| Compound | Symmetry | Case | Method | Surface formation energy [J/m2] |
|---|---|---|---|---|
| tellurium (Te) | P3121, #152 | (0001) surface plane, slab thickness = 4.0 Å | LDA | 0.67 |
| cadmoselite (cadmium(II) selenide) | - | (11-20) surface plane, slab thickness = 10.8 Å | PBEsol | 0.31 |
| Pb2SSe | Pmn21 | (100) surface, 4.3 Å film | PBEsol | 0.25 |
| Sc3AlN4 | I4/mmm, #139 | (100) surface plane, slab thickness = 11.0 Å | PBEsol | 1.23 |